Within DFT (r2SCAN), Hf2FeNiBi2 (I-42d) is found to have a mean Hf Bader volume of 15.7 Å3, a mean Fe Bader volume of 16.2 Å3, a mean Ni Bader volume of 16.5 Å3 and a mean Bi Bader volume of 26.9 Å3.
Within r²SCAN+rVV10, Hf2TeSe3 (P-3m1) is found to have a hydrostatic pressure coefficient of the energy gap of -79.5 meV/GPa, a calculated volume deformation potential of the band gap aV of 2.06 eV, a calculated V(∂Eg^dir/∂V) of 1.20 eV and a bulk modulus (K) of 25.9 GPa.
Ba3Bi2O6 (P-1) was studied in r²SCAN shifted to the HSE06 gap, where its energy at which direct absorption first reaches 1 per micrometre equals 4.16 eV, its calculated absorption onset relative to the band gap equals 0.11 eV, its energy at which direct absorption first reaches 10 per micrometre equals 4.41 eV, its linear absorption coefficient (direct transitions, 589 nm) equals 0.00 per μm and its limiting efficiency of a 0.5-micrometre-thick solar cell based on the direct absorption spectrum equals 0.0 %.
Cu3Au5 (P4/mmm) was studied in DFT (r2SCAN), where its heat of formation equals -0.05 eV per atom.